We ran RPBE//rev-vdW-DF2 on (CH3)2NNH2 on (111)-oriented iridium with a preadsorbed MeCp density of 1.9 × 10¹⁴ cm⁻² (surface cell area 1.61 nm²) (remark: the same calculation in rev-vdW-DF2 missed its lab check on clean surfaces; the clean surface's cell may differ in width) and found that its change in adsorption energy from the clean surface (positive if weaker) is 0.48 eV. When CH3CH2OH on the hfac-covered Ru(0001) surface (1.3 hfac nm⁻²) (1.59 nm² cell, hfac: hexafluoroacetylacetonate) is calculated with r²SCAN+rVV10//rev-vdW-DF2 (remark: the same calculation in rev-vdW-DF2 missed its lab check on clean surfaces; the clean surface's cell may differ in width), the change in adsorption energy from the clean surface (positive if weaker) is -0.48 eV. We ran rev-vdW-DF2 on Zn(C2H5)2 adsorbed on the (110) face of molybdenum with an existing adlayer of 2.3 acac/nm² (1.75 nm² cell, acac: acetylacetonate) (remark: this method missed its lab check on clean surfaces; it may split as it lands; an adsorbed state may be short-lived; the layer has a lower arrangement that the search missed; the clean surface's cell may differ in width) and found that its change in adsorption energy from the clean surface (positive if weaker) is 0.52 eV. When OOH on CO-precovered Rh(111) (9.9 CO/nm²) (surface cell area 1.01 nm²) is calculated with optB88-vdW//rev-vdW-DF2 (remark: the same calculation in rev-vdW-DF2 missed its lab check on clean surfaces; an adsorbed state may be short-lived; a bond is so stretched that an adsorbate may be little more than its pieces; includes a transfer of charge that depends on the cell, and is probably overstated), the change in adsorption energy from the clean surface (positive if weaker) is 0.37 eV.